DFT results

| Formula | Case | Method | Remark | Shortest H–Cu distance between the molecule and the surface (H in the molecule, Cu in the surface) [angstrom] | net charge of the adsorbed molecule by Bader charge analysis [e] |
|---|---|---|---|---|---|
| bare (111) face of copper | bis(ethylcyclopentadienyl)manganese adsorbed, cell footprint 0.88 nm² | r2SCAN+rVV10 | crowded by its periodic images; includes a change of spin, on which the methods differ by about 1 eV | 2.56 | 0.21 |
| Cu2O(100) with 5.6 bridging OH per nm² (a model of copper's native oxide), carrying the product of O-H* + MoO2(acac)2 → O-MoO2(acac)* + Hacac | H2 adsorbed, 1.43 nm² cell | r2SCAN+rVV10 | the precursor's own reaction is doubtful | 2.83 | -0.01 |